Crystal	Space group	System	Theory	Remark	Lowest value of q among the stable charge states [e]
2H-MoTe2	-	Bi atom occupying a Mo lattice site (Bi(Mo))	r2SCAN+rVV10 with HSE06 band edges	a charge may not be stable; this method missed its lab check	-2
monoclinic As2Se3	P21/c	interstitial Cr	DD-RSH-CAM	a lower state may be missing; the guest may have taken a host atom's site; a further charge may be stable; this method missed its lab check	-2